DFT results

Se substituting for W in free-standing monolayer 2H-WSe2; rev-vdW-DF2 (remark: an unsure charge correction; such values missed their lab check); (−/2−) level relative to the valence band maximum: 2.10 eV; (−/2−) level's depth below the conduction band minimum: -0.50 eV; ε(-1/-2) − E_vac: -3.21 eV
wurtzite AlN co-doped with Ca (16.7% of cation sites) and Ti (16.7% of cation sites), (0001)-oriented film at -2% biaxial strain, single Al32Ca8Ti8N48 special quasirandom structure, monodomain; DFT-PBEsol (remark: not checked against measurements); piezoelectric coefficient e33: 1.21 C m⁻²; piezoelectric coefficient e31: -0.72 C m⁻²; piezoelectric coefficient e15: -0.45 C m⁻²; effective e31 of a clamped film: -1.26 C m⁻²
silicon (Si), O interstitial neighboring substitutional Zn, charge -1, spin 1/2, about Cs symmetry, nucleus: Si with 3 Si at 2.33 to 2.36 Å and 1 Zn at 2.36 Å, 3.46 Å from the atom with the most spin; r2SCAN on HSE06 geometries; spin-up minus spin-down electron count in the atom's Voronoi cell: 0.141 electrons
amorphous MoO3 with 4.1 OH per nm² (a model of molybdenum's native oxide), reaction MoCl5 → MoCl4* + Cl*, 1.46 nm² cell; optB88-vdW//r2SCAN+rVV10 (remark: not checked against measurements; one patch of a glass that a learned potential made); reaction energy from the separated reactants to the adsorbed products, with the surface annealed: -1.28 eV
4H-silicon carbide (P63mc, hexagonal), N interstitial neighboring interstitial C, 4H polytype, charge 0, spin 1/2, about C1 symmetry, nucleus: N with 1 C at 1.43 Å and 2 Si at 1.65 to 1.72 Å, part of the defect, 2.22 Å from the atom with the most spin; r2SCAN on HSE06 geometries (remark: this charge is never the stable one; the sign means little, as η is near 1); ¹⁴N nuclear quadrupole coupling constant: 2.93 MHz
amorphous HfO2 with 6.7 OH per nm², surface Hf atom (bonded to 6 O, and to Cl of the adsorbate; 3.3 Å below the adsorbate-free surface's top heavy atom; one of 2 alike) beside intact adsorbed ZrCl4, coverage 0.84 per nm²; HSE06 ΔSCF on r2SCAN+rVV10 geometries (remark: its lab check passed, but had no case like this; one small patch, and a learned potential made the glass; a bond of the surface opens; less sure for a transition metal in a compound); EB(Hf 4f7/2) − EB(substrate Hf 4f7/2): 0.19 eV
1L-MoS2/1L-WS2/1L-MoS2 (AbA CaC AcA from the bottom), site order bottom to top, uppercase = anion, coherently strained layers; r2SCAN+rVV10 (remark: not checked against measurements); vertical distance between the adjacent surface atomic planes of layers 1 and 2, counted from the bottom: 3.111 angstrom; vertical distance between the adjacent surface atomic planes of layers 2 and 3, counted from the bottom: 3.126 angstrom
gas-phase reaction Rh(EtCp)(cod) → RhH(cod) + cyclo[C(CHCH3)CHCHCHCH], cod: 1,5-cyclooctadiene; ωB97M(2)//PBE0-D3(BJ) (remark: the same calculation in ωB97M-V missed its lab check on main-group barriers; the saddle lies below the separated products); ΔH‡(298 K), single step: 339.3 kJ mol⁻¹
isolated neutral Ti–Re atom pair, lowest state identified, spin-unrestricted SCF; scalar-relativistic r2SCAN (remark: spin-contaminated, so the true ground state's may differ); 2M_S at R = 2 Å: 1
vacant Si site on the Si-terminated (210) facet of RuSi (structure type CsCl), ideal bulk truncation, energetically most favorable termination; r2SCAN + transition-state theory with r2SCAN vibrations (remark: this method missed its lab check on pure metals' adatoms; this ideal face wouldn't be stable in equilibrium); log₁₀(D∥ / cm² s⁻¹) of the defect at 300 °C, parallel to [001]: -11.1; decimal logarithm of the thickness-weighted surface mass diffusivity δD in cm³/s at 100 °C, [001] direction, in the stoichiometric crystal: -28.7; decimal logarithm of the thickness-weighted surface mass diffusivity δD in cm³/s at 300 °C, [001] direction, in the stoichiometric crystal: -22.2; decimal logarithm of the thickness-weighted surface mass diffusivity δD in cm³/s at 400 °C, [001] direction, in the stoichiometric crystal: -20.4
loss of CO⁺ from gaseous Mn(OH)(CO)3⁺ to leave neutral Mn(OH)(CO)2; ωB97M-V//ωB97X-D3(BJ) (remark: not checked against measurements; far from the other functionals; a ground state's spin is unsure); energy of dissociation at 0 K: 8.39 eV
gas-phase ion-pair formation e⁻ + HfF4(py) → HfF3(py)⁺ + F⁻ + e⁻, py: pyridine; PBE0-D3(BJ)//ωB97X-D3(BJ) (remark: not checked against measurements); thermodynamic energy threshold E_thr at 0 K: 8.79 eV
tetragonal titanium trialuminide (TiAl3) (I4/mmm, tetragonal), Ag diffusion via vacancies, on the Al sublattice, in a pair with one Al vacancy; RPBE on r2SCAN geometries (remark: not checked against measurements; activation energies built on it missed their lab check); migration barrier within the (001) plane: 1.05 eV; upper-bound activation energy for migration in three dimensions: 1.62 eV; highest saddle-point energy for solute jumps, relative to the most stable solute–vacancy pair: 1.05 eV
amorphous ternary oxide containing indium and zinc in a mole ratio of 1 to 5, O atom (bonded to 1 In and 3 Zn; 3.78 Å from the defect) at an O vacancy holding one H (charge +1; as H on metal; the missing O was bonded to 4 Zn; nearest metals Zn at 2.0 Å, Zn at 2.1 Å, Zn at 2.2 Å, Zn at 2.6 Å and Zn at 3.6 Å); HSE06 on r2SCAN geometries (remark: such values missed their lab check; a learned potential made the glass; includes a lasting rearrangement of the glass); ¹⁷O quadrupole coupling constant (C_Q): -2.44 MHz
gas-phase dissociative electron attachment e⁻ + CoCp(CO) → Co(CO) + Cp⁻; ωB97M-V//ωB97X-D3(BJ) (remark: not checked against measurements; spin-contaminated); thermodynamic energy threshold E_thr at 0 K: 2.04 eV
glassy Ga2O3, O atom (of those within 4 Å) whose 1s level changes most at interstitial H (charge -1); HSE06 ΔSCF on r2SCAN geometries (remark: not checked against measurements; a learned potential made the glass; without the cell's charged background, about 0.2 eV higher per unit of positive charge; some sites aren't minima in HSE06; some sites include a lasting rearrangement of the glass; most sites probably have a lower form); avg. ΔBE(O 1s) (16 sites, vs. mean O BE of the defect-free film): -0.39 eV; lowest O 1s core-level shift among 16 sites, relative to the mean O 1s binding energy of the defect-free film: -1.44 eV; XPS binding-energy shift of O 1s from the oxygen average in the defect-free film (highest value among 16 sites): 0.60 eV
Hf(NEtMe)4 adsorbed on α-quartz SiO2(0001) with 9.7 geminal silanols per nm², coverage 0.70 per nm², reacted: HfC12H33N4 (with H from the surface, on O), 1 C-H bond opened and 1 N-H bond formed; ωB97M-V//r2SCAN+rVV10 (remark: the same calculation in r2SCAN+rVV10 missed its lab check; other products may be lower); reactive adsorption energy from the gas (negative if exothermic): -2.13 eV
gas-phase dissociative ionization e⁻ + GaCl(NMe2) → GaCl⁺ + NMe2 + 2 e⁻; CCSD(T)//ωB97X-D3(BJ) (remark: not checked against measurements); thermodynamic energy threshold E_thr at 0 K: 10.84 eV
wurtzite GaN co-doped with Mg (4.17% of cation sites) and Si (4.17% of cation sites), σ = 0, Ga44Mg2Si2N48 SQS (one configuration), homogeneous P reversal, wurtzite → h-BN-like → inverted wurtzite; r2SCAN+rVV10; VTS per cation: 21.99 Å³; axial ratio c/a at the transition state: 1.410; computed bandgap (at the transition state): 1.9 eV
(Al_Hf, V_O) defect pair at the 180° domain wall parallel to (010) in the polar orthorhombic Pca2₁ phase of HfO2, with the tetragonal pattern reversed and the polar layers in register, which is locally Pbca, charge +1, defect at (0, 0, 0) and (0.25, -0.25, -0.25) of the non-polar parent's cell, 3-fold O site, one defect per 53 Å² of wall, wall moving with oxygen staying in its cation tetrahedron; r2SCAN+rVV10 (remark: not checked against measurements); energy barrier for moving the defect-free domain wall over the same wall area: 2.124 eV
reaction SiF3(O2CH)(g) + e⁻ → SiF2(O2CH)⁺(g) + F⁻(g) + e⁻; ωB97M-V//ωB97X-D3(BJ) (remark: not checked against measurements); thermodynamic energy threshold E_thr at 0 K: 10.60 eV
glassy InGaZnO4, O atom (bonded to 2 In and 1 Ga; 3.61 Å from the defect) at an O vacancy (charge 0; the missing O was bonded to 3 In; nearest metals In at 1.7 Å, In at 1.8 Å, In at 2.1 Å, Zn at 3.1 Å and In at 3.2 Å); HSE06 on r2SCAN geometries (remark: such values missed their lab check; a learned potential made the glass); ¹⁷O quadrupole coupling constant (C_Q): 2.85 MHz
gaseous MgMe2, name: dimethylmagnesium; ωB97M-V//ωB97X-D3(BJ) (remark: not checked against measurements; the ion is at best metastable); EA_adiab: -0.05 eV; vertical electron detachment energy of the anion: 0.32 eV
bare molybdenum(110), reaction MoOF4 → MoF4* + O* at a full inhibitor layer of acetylacetone (enol) (bound by Hacac → C5H7O2* + ½ H2; 3.3 per nm²), A = 1.54 nm², P = 10 Pa; transition-state theory on r2SCAN+rVV10 (remark: not checked against measurements; each molecule is taken to wait as the bound ion; from a constrained structure, not a true saddle; the adsorbed precursor is ionized, so this holds only at about one per cell; with estimated vibrations); lg(A/s⁻¹) for the forward reaction of the adsorbed reactant, T = 400 °C: 12.0; log10 k_fwd (k_fwd in s⁻¹, adsorbed reactant) at 400 °C: 3.8